Simulation summary

* bare Mo(110), surface Mo atom (bonded to 10 Mo, and to Ti and Br of the adsorbate; 0.1 Å below the adsorbate-free surface's top heavy atom; one of 2 alike) beside intact adsorbed TiBr4, coverage 0.89 per nm²: RPBE ΔSCF on r2SCAN+rVV10 geometries (remark: its lab check passed, but had no case like this; partly dissociated, with a bond stretched by over 18%; at best metastable, as a reacted form is lower) E_B(Mo 3d5/2) (E_F = 0, calibrated to one experimental line) 227.48 eV, Mo 3d5/2 CLS relative to the substrate component -0.42 eV
* HfO2(-111) (monoclinic, hydroxylated, 2.3 terminal OH nm⁻² + 2.3 bridging OH nm⁻²), Mo atom (in MoO2; bonded to 2 O, and to 3 O of the surface) of the adsorbed product of the step O-H* + O-MoO2Cl* → (O)2MoO2* + HCl (earlier: MoO2Cl2 binds at O-H and loses Cl as HCl), surface concentration Γ = 0.76 nm⁻²: r2SCAN ΔSCF on r2SCAN+rVV10 geometries (remark: its lab check passed, but had no case like this; its calibration, in a metal, may not carry over; the product may have lower forms; functionals disagree widely; less sure for a transition metal in a compound) E_B(Mo 3d5/2) (adsorbate-free surface E_vac = 0, calibrated to one experimental line) 237.00 eV
* clean (111) surface of platinum, Mo atom (bonded to 6 C) of intact adsorbed Mo(CO)6, surface concentration Γ = 0.94 nm⁻²: r2SCAN ΔSCF on r2SCAN+rVV10 geometries (remark: its lab check passed, but had no case like this; its calibration, in a metal, may not carry over; at best metastable, as a reacted form is lower; less sure for a transition metal in a compound) E_B(Mo 3d5/2) (E_F = 0, calibrated to one experimental line) 227.84 eV
* hydroxylated wurtzite ZnO(0001), with 5.6 bridging OH per nm², Mo atom (bonded to 6 C) of intact adsorbed Mo(CO)6, coverage 0.92 per nm²: PBEsol ΔSCF on r2SCAN+rVV10 geometries (remark: its lab check passed, but had no case like this; the slab has an unscreened polarization field; the slab's own field lowers the top's lines by roughly 0.2 eV against the substrate's; its calibration, in a metal, may not carry over; a bond of the surface opens; less sure for a transition metal in a compound) E_B(Mo 3d5/2) (adsorbate-free surface E_vac = 0, calibrated to one experimental line) 230.99 eV